Simulation summary

With LDA, we obtain for the (010) surface of Ba2BiNbO6 [C2/m] (12.0 Å film) an E_vac − E_VBM of 5.2 eV. Calculations on SnGa2MgO6 [R3] with HSE06 yield a calculated widest DOS gap near the Fermi level E_F of 4.256 eV and a calculated gap between the highest occupied and lowest unoccupied levels of 4.256 eV.